First-principles data

compound	symmetry	method	refractive index n (r2SCAN)	r2SCAN birefringence
Mg2TaN3	C2/m, no. 12	r2SCAN, on the structure from r2SCAN, of the electrons alone, at long wavelengths	2.703	0.362
AuCl	Cmme, no. 67	r2SCAN, on the structure from r2SCAN+D4, of the electrons alone	2.207	0.409
Ra(N3)2	C2/m, no. 12	r2SCAN, on the structure from r2SCAN, of the electrons alone	1.662	0.466
Na2ZnS2	I-42d, no. 122	r2SCAN, on the structure from r2SCAN+rVV10, of the electrons alone, at long wavelengths	2.070	0.016
MgAl2S4	Pnma, no. 62	r2SCAN, on the structure from HSEsol, of the electrons alone, at long wavelengths	2.235	0.107
LiCuO	I4/mmm	r2SCAN, on the structure from HSE06, of the electrons alone	2.316	0.156
Ba2NBr	R-3m, no. 166	r2SCAN, on the structure from r2SCAN+rVV10, of the electrons alone, at long wavelengths	2.232	0.108
MgB2C2	P-3m1, no. 164	r2SCAN, on the structure from r2SCANh, of the electrons alone, at long wavelengths	2.693	0.422
Mg3Hf2Nb2S8	Cm, no. 8	r2SCAN, on the structure from r2SCAN, of the electrons alone	3.503	1.111
sulvanite Cu3NbS4	-	r2SCAN, on the structure from r2SCAN+rVV10, of the electrons alone, at long wavelengths	2.509	0.000
Al2Se2S	Imm2, no. 44	r2SCAN, on the structure from r2SCAN+rVV10, of the electrons alone, at long wavelengths	2.254	0.046